Calculated properties

## Al–P oxidation by H$_2$O$_2$(aq) in AlP modeled as the Al(OH)$_2$(H$_2$O)-PH$_2$ cluster, 3 additional explicit water molecules, 1 M etchant, stepwise oxidation
r²SCAN-D4/SMD//B3LYP-D4 results
remark: this method missed its lab check; includes the metal's uptake of water; the metal may hold too few waters
free-energy change from the separated reactants to the third intermediate at 25 °C (scissile bond intact, incoming non-water group coordinated to the metal): -55.5 kJ mol⁻¹
Gibbs energy of the fourth transition state relative to the separated reactants (P-O forms, Al-P breaks, O-O breaks and H transfer, 25 °C): -29.6 kJ/mol
Gibbs energy ΔG of the post-reactive complex relative to the reactants at infinite separation (25 °C): -428.5 kJ mol⁻¹

## Si–O bond cleavage in SiF$_3$-OSi(OH)$_3$ (a cluster model of SiO$_2$) by OH⁻ in aqueous solution, microsolvated by 6 extra waters, 1 mol/L etchant, associative route
PBE0-D3(BJ)/SMD//B3LYP-D4 results
remark: this method missed its lab check
relative Gibbs energy of intermediate 3 (adduct, 25 °C, separated reactants = 0): -54.2 kJ mol⁻¹
G(INT4, adduct) − G(separated reactants) at 25 °C: -27.0 kJ mol⁻¹
ΔG(INT5, adduct) at 25 °C relative to separated reactants: -39.0 kJ mol⁻¹
Gibbs energy ΔG of the post-reactive complex relative to the reactants at infinite separation (25 °C): -74.6 kJ mol⁻¹

## aqueous cleavage of the Si-N bond of SiCl(OH)2-NHSiH3 (a cluster model of nitride with leftover Cl) by F⁻ with NH4⁺, 3 more waters included explicitly, 1 mol dm⁻³ etchant with its components already associated, proceeds associatively
PBE0-D3(BJ)/SMD//B3LYP-D4 results
remark: this method missed its lab check
relative Gibbs energy of intermediate 3 (adduct, 25 °C, separated reactants = 0): 14.3 kJ mol⁻¹
TS4 Gibbs energy ΔG referenced to the separate reactants at 25 °C (Si–N bond rupture): 24.1 kJ mol⁻¹
Gibbs energy ΔG of the post-reactive complex relative to the reactants at infinite separation (25 °C): -18.6 kJ mol⁻¹

## Si-N cleavage reaction in the SiN_x wet etch by aqueous HF (model cluster Si(NH$_2$)$_2$(OH)-NHSiH$_3$), microsolvated by 6 extra waters, 1 mol/L etchant, associative route
LC-ωPBE-D3(BJ)/SMD//B3LYP-D4 results
remark: this method missed its lab check
relative Gibbs energy of intermediate 3 (adduct, 25 °C, separated reactants = 0): -50.5 kJ mol⁻¹
ΔG‡ of TS4 measured from the separated reactants (Si–F bond-forming step, 25 °C): -13.1 kJ mol⁻¹
G(INT4, adduct) − G(separated reactants) at 25 °C: -63.0 kJ mol⁻¹
TS5 Gibbs free energy w.r.t. reactants at infinite separation (H transfer, 25 °C): -36.8 kJ mol⁻¹
ΔG(INT5, adduct) at 25 °C relative to separated reactants: -35.8 kJ mol⁻¹
Gibbs free energy of intermediate 6 (adduct) relative to the separated reactants at 25 °C: -33.9 kJ mol⁻¹

## aqueous SiF$_3$-OSi(OH)$_3$ + HF reaction (Si–O cleavage, SiO$_2$ cluster model), microsolvated by 6 extra waters, 1 mol/L etchant, associative route
LC-ωPBE-D3(BJ)/SMD//B3LYP-D4 results
remark: this method missed its lab check
relative Gibbs energy of intermediate 3 (adduct, 25 °C, separated reactants = 0): -9.6 kJ mol⁻¹
G(TS4) − G(separated reactants) for Si–O cleavage with H transfer at 25 °C: 15.6 kJ mol⁻¹
Gibbs energy ΔG of the post-reactive complex relative to the reactants at infinite separation (25 °C): 3.8 kJ mol⁻¹

## aqueous Zr(OH)F$_2$-OZr(OH)$_3$ + H$_3$PO$_4$ reaction (Zr–O cleavage, ZrO$_2$ cluster model), 3 additional explicit water molecules, 1 M etchant, pathway in which the metal first binds the incoming group
LC-ωPBE-D3(BJ)/SMD//B3LYP-D4 results
remark: this method missed its lab check; includes the metal's uptake of water; the metal may hold too few waters; forms with a further bridge, which can be much lower, were left out
free-energy change from the separated reactants to the third intermediate at 25 °C (scissile bond intact, incoming non-water group coordinated to the metal): -144.8 kJ mol⁻¹
TS4 Gibbs energy ΔG referenced to the separate reactants at 25 °C (Zr–O bond rupture): -97.1 kJ mol⁻¹
Gibbs energy ΔG of the post-reactive complex relative to the reactants at infinite separation (25 °C): -112.9 kJ mol⁻¹

## Si-N cleavage reaction in the SiN_x wet etch by aqueous HF (model cluster SiF$_3$-NHSi(NH$_2$)$_3$), microsolvated by 3 extra waters, 1 mol/L etchant, associative route
ωB97M-V/SMD//B3LYP-D4 results
remark: this method missed its lab check
relative Gibbs energy of intermediate 3 (adduct, 25 °C, separated reactants = 0): -66.7 kJ mol⁻¹
TS4 Gibbs energy ΔG referenced to the separate reactants at 25 °C (Si–N bond rupture): -57.5 kJ mol⁻¹
Gibbs energy ΔG of the post-reactive complex relative to the reactants at infinite separation (25 °C): -67.6 kJ mol⁻¹

## Si–N bond cleavage in the silicon nitride cluster model Si(NH$_2$)$_2$(OH)-N(SiH$_3$)$_2$ by F⁻ with NH$_4$⁺ in aqueous solution, 3 more waters included explicitly, 1 mol dm⁻³ etchant with its components already associated, proceeds associatively
r²SCAN-D4/SMD//B3LYP-D4 results
remark: this method missed its lab check
relative Gibbs energy of intermediate 3 (adduct, 25 °C, separated reactants = 0): -31.0 kJ mol⁻¹
free energy of TS4 (2 hydrogen transfers) relative to the isolated reactants at 25 °C: 33.4 kJ mol⁻¹
G(INT4, adduct) − G(separated reactants) at 25 °C: 30.9 kJ mol⁻¹
relative free energy ΔG of the Si–N bond-breaking transition state TS5 at 25 °C (separated reactants taken as zero): 32.6 kJ mol⁻¹
Gibbs energy ΔG of the post-reactive complex relative to the reactants at infinite separation (25 °C): -42.5 kJ mol⁻¹

## Si–N acid hydrolysis with H$_3$O⁺(aq) at Si(NH$_2$)$_2$-NH in cyclo-Si(NH$_2$)$_2$NH(SiH$_2$NH)$_3$ (Si3N4 cluster model), microsolvated by 3 extra waters, 1 mol/L etchant, associative route
ωB97M-V/SMD//B3LYP-D4 results
remark: this method missed its lab check
relative Gibbs energy of intermediate 3 (adduct, 25 °C, separated reactants = 0): -38.4 kJ mol⁻¹
G(INT4, adduct) − G(separated reactants) at 25 °C: -38.5 kJ mol⁻¹
TS4 Gibbs energy ΔG referenced to the separate reactants at 25 °C (Si–N bond rupture): -27.6 kJ mol⁻¹
Gibbs energy ΔG of the post-reactive complex relative to the reactants at infinite separation (25 °C): -102.7 kJ mol⁻¹

## Si–O bond cleavage in SiF$_3$-OSi(OH)$_3$ (a cluster model of SiO$_2$) by HF$_2$⁻ in aqueous solution, 1 extra explicit H2O, etchant concentration 1 mol/L, stepwise via adduct
DLPNO-CCSD(T)/CBS//B3LYP-D4 plus ωB97M-V/SMD solvation results
remark: this method missed its lab check; with so few waters the separated reactants lie too high, so the etchant seems too reactive
relative Gibbs energy of intermediate 3 (adduct, 25 °C, separated reactants = 0): -38.3 kJ mol⁻¹
TS4 Gibbs energy ΔG referenced to the separate reactants at 25 °C (Si–O bond rupture): -28.7 kJ mol⁻¹
Gibbs energy ΔG of the post-reactive complex relative to the reactants at infinite separation (25 °C): -45.3 kJ mol⁻¹

## aqueous hydrolysis of the silicon–nitrogen bond by H2O in silicon nitride modeled as the SiF$_3$-NHSiH$_3$ cluster, +2 explicit H2O, pure H2O, associative
PBE0-D3(BJ)/SMD//B3LYP-D4 results
remark: this method missed its lab check
relative Gibbs energy of intermediate 3 (adduct, 25 °C, separated reactants = 0): 14.3 kJ mol⁻¹
Gibbs free energy of the fourth transition state (H transfer) relative to the separated reactants at 25 °C: 16.4 kJ mol⁻¹
G(INT4, adduct) − G(separated reactants) at 25 °C: -18.4 kJ mol⁻¹
Gibbs energy ΔG of the post-reactive complex relative to the reactants at infinite separation (25 °C): -43.5 kJ mol⁻¹

## aqueous cleavage of the Si-O bond of Si(NH2)3-OSiH3 (a cluster model of silicon oxynitride) by HO2⁻ (keeping its O-O bond), microsolvated by 3 extra waters, 1 mol/L etchant, associative route
LC-ωPBE-D3(BJ)/SMD//B3LYP-D4 results
remark: this method missed its lab check
relative Gibbs energy of intermediate 3 (adduct, 25 °C, separated reactants = 0): 16.0 kJ mol⁻¹
TS4 Gibbs energy ΔG referenced to the separate reactants at 25 °C (Si–O bond rupture): 57.4 kJ mol⁻¹
Gibbs energy ΔG of the post-reactive complex relative to the reactants at infinite separation (25 °C): 5.6 kJ mol⁻¹